Calculated properties

Compound	Symmetry	Functional	Remark	Result
β-titanium	-	rev-vdW-DF2	doubtful: the cell is unstable against strain in DFT	elastic constant C11 98.32 GPa; elastic constant C12 117.4 GPa; elastic constant C44 36.80 GPa
HfAu	Pm-3m	MACE-MPA-0 (machine-learned potential)	-	elastic constant C11 119.8 GPa; elastic constant C12 128.4 GPa; elastic constant C44 57.12 GPa
BeSiN2 (beryllium silicon nitride)	#187	PET-OMat-S (machine-learned potential)	-	elastic constant C11 -288.3 GPa; elastic constant C12 1080 GPa; elastic constant C13 -29.08 GPa; elastic constant C33 184.9 GPa; elastic constant C44 -2.88 GPa
Pt3Zn3Sn2	P-6m2	PET-OMat-S (machine-learned potential)	-	elastic constant C11 75.31 GPa; elastic constant C12 102.4 GPa; elastic constant C13 105.0 GPa; elastic constant C33 201.1 GPa; elastic constant C44 43.85 GPa
Ni6WTa	#187	EAM (force field)	-	elastic constant C11 198.3 GPa; elastic constant C12 337.4 GPa; elastic constant C13 117.3 GPa; elastic constant C33 341.4 GPa; elastic constant C44 40.00 GPa
NiMnAsBr	#156	PET-OMat-S (machine-learned potential)	-	elastic constant C11 55.10 GPa; elastic constant C12 36.45 GPa; elastic constant C13 -0.25 GPa; elastic constant C33 36.49 GPa; elastic constant C44 -16.17 GPa
TiTaSi	#216	MACE-MPA-0 (machine-learned potential)	doubtful: the cell is unstable against strain in DFT	elastic constant C11 154.6 GPa; elastic constant C12 158.8 GPa; elastic constant C44 11.31 GPa
Ni	Im-3m	PBEsol	doubtful: the cell is unstable against strain in DFT	elastic constant C11 165.4 GPa; elastic constant C12 248.8 GPa; elastic constant C44 175.3 GPa